Simulation summary

Within ωB97M-V without VV10//ωB97X-D3(BJ), gaseous SiHF2I (name: difluoroiodosilane) is found to have a molecular dipole moment of 1.20 D.

Within scalar-relativistic r²SCAN, the oxygen–strontium neutral-atom pair in isolation (lowest state found, a positive value means Sr is the positive end of the dipole) is found to have a μ at 1.6 Å separation of 5.63 D.